DFT results

r²SCAN on HSE06 geometries predicts that the antimony–vacancy pair in diamond cubic Si in No. 227 (charge -2, spin 1/2, about D3d symmetry, nucleus: Si with 4 Si at 2.36 Å, 3.84 Å from the atom with the most spin, mean of 6 alike) (remark: probably depends on the cell's size; sensitive to the k-mesh) has an atomic spin population (Voronoi partitioning) of 0.003 electrons. DFT-r2SCAN gives diffusion of interstitial carbon in Al2 Pt1 in No. 225 (at the top of the highest barrier on the 3D diffusion pathway, 2 Al and 2 Pt neighboring C) a minimum C-Al distance of 1.93 Å, a minimum C-Pt distance of 2.05 Å, a separation of the carbon atom from the closest ideal C-neighboring aluminum lattice site of 1.62 Å and a carbon hopping distance of 1.49 Å. ωB97M-V//PBE0-D3(BJ) predicts that the gas-phase reaction GaCl2(dmae) → GaCl2 + dmae (dmae: 2-dimethylaminoethoxo) (remark: not checked against measurements; unsure, as CCSD(T) disagrees) has a bond strength as the dissociation enthalpy at T = 298 K of 464.3 kJ mol⁻¹, a reaction free energy at 298 K and 1 bar of 401 kJ mol⁻¹, a reaction free energy at 500 K and 1 bar of 358 kJ mol⁻¹ and a reaction free energy at 700 K and 1 bar of 315 kJ mol⁻¹. TASK on r²SCAN geometries predicts that InGaZnO4 (R3m) with [Nb_Ga] = 7.7×10²⁰ cm⁻³ (6.25% of all Ga sites) (ordered uncharged dopants of point symmetry m, crystal with separate gallium and zinc layers, r2SCAN-optimized lattice of the undoped material, spin-orbit effects ignored) (remark: not checked against measurements; another form is close in energy, and other methods may prefer it) has a magnetic moment per dopant atom of 1.02 μ_B, a site-projected magnetic moment of Nb of 0.82 μ_B and a magnetic moment on the nearest neighbors of Nb of -0.01 μ_B. r²SCAN-D4/SMD//B3LYP-D4 gives the oxidation of the Si–Si bond in the silicon cluster model Si(OH)3-SiH3 by HO2⁻ in aqueous solution (reactants plus 6 explicit H2O, etchant conc. 1 M, multistep oxidative route) (remark: this method missed its lab check) a ΔG of the reactant complex vs. separated reactants (25 °C) of -16.2 kJ mol⁻¹, a free energy of the Si–O bond-forming transition state TS1 relative to the isolated reactants at 25 °C of 17.4 kJ mol⁻¹, a relative Gibbs energy of the intermediate adduct (25 °C, separated reactants taken as zero) of 0.6 kJ mol⁻¹, a TS2 free energy relative to the sum of the isolated reactants (Si-O forms as Si-Si and O-O break with H transfer, T = 25 °C) of -5.1 kJ mol⁻¹ and a G(product complex) − G(separated reactants) at 25 °C of -550.2 kJ mol⁻¹. harmonic transition-state theory on r²SCAN+rVV10//rev-vdW-DF2 predicts that the reaction Rh(CH2CHCH2)3* → Rh(CH2CHCH2)2(CH2CHCH)* + H* on Al/Rh-terminated RhAl(110) (remark: the same calculation in rev-vdW-DF2 missed its lab check on barriers; the barrier may be too low, as DFT didn't follow the whole path) has a decadic logarithm of the forward rate coefficient in s⁻¹ at 200 °C of 7.7, a decadic logarithm of the forward rate coefficient in s⁻¹ at 300 °C of 8.6, a decadic logarithm of the forward rate coefficient in s⁻¹ at 400 °C of 9.3, a log10 of the reverse rate constant in s⁻¹ at 300 °C, per site at unit coverages of -7.3 and a base-10 logarithm of the reactive sticking coefficient at 300 °C of -0.3. r²SCAN+rVV10//rev-vdW-DF2 gives F6 Ir1 in No. 62 (remark: not checked against measurements; open d shells are described poorly without a U) a Gf at 200 °C vs. solid Ir and F2 gas at 1 bar (harmonic) of -1.320 eV atom⁻¹, a Gf at 300 °C vs. solid Ir and F2 gas at 1 bar (harmonic) of -1.257 eV atom⁻¹ and a Gf at 400 °C vs. solid Ir and F2 gas at 1 bar (harmonic) of -1.195 eV atom⁻¹. DFT-r2SCAN predicts that an O atom (bonded to 1 In and 2 Ga; 3.82 Å from the defect) at interstitial H (charge -1; as H on metal; nearest metals In at 1.7 Å, Zn at 2.8 Å, Ga at 3.6 Å and Ga at 3.8 Å) in low-density amorphous InGaZnO4 (4.75 g/cm³) (remark: not checked against measurements; a learned potential made the glass; usually not the lowest form at this charge; without the cell's charged background, about 0.2 eV higher per unit of positive charge; with the core hole its sign may differ) has an initial-state O 1s core-level shift (CLS) from the mean O binding energy in the defect-free film of -0.23 eV and an initial-state oxygen 1s core-electron binding energy minus that of the same atom without the defect of -0.20 eV.